Computed values

B20 RuGe (P213), +1% uniaxial strain along [110] by r2SCAN -> density 10.04 g/cm³, mean distance to the nearest neighbour 2.450 Å, shortest distance from Ru to its first shell of neighbours 2.445 Å, longest distance from Ru to its first shell of neighbours 2.993 Å, mean transverse strain -0.276 %
Hg$_3$Zn$_3$S$_4$Se$_2$ (No. 156) by r2SCAN -> density 6.312 g/cm³, mean distance to the nearest neighbour 2.436 Å, lattice constant a 4.046 Å, mean distance from the Hg site to its 4 nearest neighbours 2.551 Å
W$_2$VSi$_2$Ge (No. 65) by r2SCAN -> density 10.63 g/cm³, mean distance to the nearest neighbour 2.510 Å, lattice constant a 3.281 Å, lattice constant b 4.467 Å, lattice constant c 11.67 Å, mean distance from the W site to its 12 nearest neighbours 2.790 Å
YRhNi2 (C2/m) by r2SCAN -> density 8.626 g/cm³, mean distance to the nearest neighbour 2.748 Å, mean distance from Y to its 12 nearest neighbours 2.761 Å
NaAcPH (No. 129) by HSE06 -> density 5.641 g/cm³, mean distance to the nearest neighbour 2.747 Å, lattice constant a 4.222 Å, lattice constant c 9.313 Å, mean distance from the Na site to its 4 nearest neighbours 2.926 Å
BaAu$_2$SiTe$_4$ (No. 23) by r2SCAN -> density 6.593 g/cm³, mean distance to the nearest neighbour 2.695 Å, lattice constant a 7.181 Å, lattice constant b 8.467 Å, lattice constant c 8.862 Å, mean distance from the Si site to its 4 nearest neighbours 2.540 Å
intermetallic AuCu$_4$ (No. 139) by r2SCAN -> density 11.79 g/cm³, mean distance to the nearest neighbour 2.513 Å, lattice constant a 2.996 Å, lattice constant c 14.16 Å, mean distance from the Cu site to its first shell of neighbours 2.683 Å
calcium titanium boride CaTiB$_4$ (No. 191) by r2SCAN -> density 3.568 g/cm³, mean distance to the nearest neighbour 2.051 Å, lattice constant a 3.107 Å, lattice constant c 7.304 Å, mean distance from the Ti site to its 12 nearest neighbours 2.383 Å
Ti$_2$S$_3$Se (No. 6) by r2SCAN+rVV10 -> density 3.745 g/cm³, mean distance to the nearest neighbour 2.435 Å, lattice constant a 5.860 Å, lattice constant b 3.439 Å, lattice constant c 5.961 Å, β of the conventional cell 90.11 °
ZnAlGaSe$_3$Te (No. 1) by r2SCAN -> density 4.818 g/cm³, mean distance to the nearest neighbour 2.450 Å, lattice constant a 5.686 Å, lattice constant b 5.711 Å, lattice constant c 6.802 Å, mean distance from Al to its 4 nearest neighbours 2.463 Å
strontium thallium indium chloride Sr$_2$TlInCl$_6$ (No. 146) by r2SCAN -> density 3.471 g/cm³, mean distance to the nearest neighbour 2.936 Å, lattice constant a 7.802 Å, lattice constant c 19.25 Å, mean distance from Cl to its 4 nearest neighbours 3.060 Å
calcium molybdenum oxide (No. 141) by r2SCAN -> density 3.696 g/cm³, mean distance to the nearest neighbour 1.868 Å, lattice constant a 7.374 Å, lattice constant c 6.611 Å, mean distance from Mo to its 4 nearest neighbours 1.769 Å; vs experiment: CaMoO4 (powellite, I41/a): density 4.23 g/cm³ (specific gravity of mineral)